First-principles data

DD-r²SCAN predicts that substitutional N on the O site complexed with substitutional Y on the Ti site in anatase TiO2 (lowest-energy configuration for each charge state) (remark: the pair may not be bound; not checked against measurements) has a charge-state -2 relaxation volume, Fermi level pinned to the valence band edge of 18.7 Å^3, an Ω_rel for q = -2 with E_F at the conduction-band minimum of 19.1 Å^3, a dΔE_f/dε for (001) in-plane biaxial strain (positive in tension), q = -2, ε_F = 0 at the VBM of -273 meV/%, a strain sensitivity of the defect formation energy under [100] uniaxial tensile stress, signed minimum over orientations (q = -2, Fermi level at VBM) of -127 meV/% and a max ∂E_form/∂ε for [100] uniaxial stress, tension positive, maximum taken over orientations, charge state q = -2, ε_F = VBM of -92 meV/%.
r²SCAN+rVV10 gives substitutional Ru on the Co site at the coincidence-site-lattice interface between Si-terminated CoSi2(111) and bilayer graphene (1 solute atom/1.10 nm², supercell matching 3:7 surface cells, rotation θ = 10.9°, ε(graphene) = 0.1%, 0.1%) (remark: the same calculation in r2SCAN missed its lab check; an idealized interface, with no sites tried inside the graphene) a solute-induced change in the work of separation per solute atom in the Rice-Wang model, solute on the CoSi2 side after fracture (negative = embrittling) of 0.00 eV and a change in ideal work of separation per unit area on solute segregation, solute remaining on the CoSi2 surface of 0.00 J/m2.
r2SCAN predicts that substitutional C on the Al site complexed with substitutional Si on the Al site in corundum (Al2O3) (lowest-energy configuration for each charge state) (remark: not checked against measurements) has an E(2+/1+) - E_VBM of 3.46 eV, a pressure derivative of the (+2/+1) level position above the valence-band maximum of -18 meV/GPa and a linear pressure coefficient of E_CBM − ε(+2/+1) of 68 meV/GPa.
ωB97X-D3(BJ) predicts that the gas-phase ligand exchange Sc(Me-amd)Cp2 + SiH3N(CH3)2 → Sc(N(CH3)2)Cp2 + SiH3N(C(CH3)(NCH3))(CH3) (Me-amd: N,N'-dimethylacetamidinate) has a relative entropy ΔS of the singlet TS in step 2 of 2 at 298 K and 1 bar (separated reactants as zero) of -243.5 J/(mol K) and a zero-point vibrational energy (ZPVE) of the transition state relative to the separated reactants for singlet step 2 of 2 of 12.1 kJ mol⁻¹.